Simulation summary

crystal  space group  case  theory  net spin on the atom (in its Voronoi cell) [electrons]
diamond cubic Si  Fd-3m  Au on Si's site next to interstitial H, charge -1, spin 1/2, about C1 symmetry, nucleus: Si with 3 Si at 2.32 to 2.34 Å, 1 H at 2.40 Å and 1 Au at 2.41 Å, 4.08 Å from the atom with the most spin  DD-PBE0 on HSE06 geometries  0.006